Within PBE+D3(BJ), a neutral Se vacancy (site 4 of 4) in W3MoSe8 (P-6m2) (36-atom cell) is found to have a mean radial displacement of the defect's first coordination shell (positive outward) of -0.080 Å and a maximum host-atom displacement of 0.089 Å. HfZr2Si3N8 (P1) was studied in DFT-PBEsol, where its K0 equals 159 GPa. Within DFT (LDA), rhombohedral ScGaO3 (R3c) is found to have a calculated largest energy gap near the Fermi level of 3.876 eV and a calculated occupied-unoccupied gap of 3.876 eV. Within HSE06@PBE, a (11-20) slab of rhombohedral InAlO3 (R3m) (film thickness 9.7 Å) is found to have a calculated band gap of 2.96 eV. Within DFT-PBE, a sheet of Bi2Cl3I3 (remark: doubtful) is found to have an E_vac − E_VBM of 6.76 eV. O on the N site in trigonal In2NAs (P3m1) (1 out of 9) was studied in PBE+D3, where its density of states within about 0.4 eV of the Fermi energy equals 0.197 states/eV per atom. Sc2ZnGeO6 (R3) was studied in DFT (r2SCAN), where its modulus of rigidity (Hill average) equals 70.69 GPa, its aggregate Young's modulus Y (VRH) equals 184.0 GPa, its C11 equals 306.6 GPa and its C12 equals 151.7 GPa. Within DFT (r2SCAN), a neutral Cu vacancy in stannite-type Cu2HgSnSe4 (vs. pure elements, 32 atoms/cell) is found to have a ΔEf of 0.50 eV. Within SevenNet-l3i5 (machine-learned potential), scheelite-type HfGeO4 is found to have an E_f of -2.60 eV atom⁻¹. Within SevenNet-0 (machine-learned potential), a (001) slab of monoclinic Ru2Rh (C2/m) (film thickness 6.1 Å) is found to have a specific surface energy of 2.33 J/m2. Within DFT (r2SCAN), the (10-10) surface of NiAs-type CrSb (P63/mmc) (7.0 Å film) is found to have a WF of 5.06 eV. Within PET-MAD-S 1.6 (machine-learned potential), Ga substituting for Sn in SnSi3Ge4 (Amm2) (under -2% of biaxial strain in the (001) plane, 1 in 4) is found to have a substitutional energy of -0.62 eV.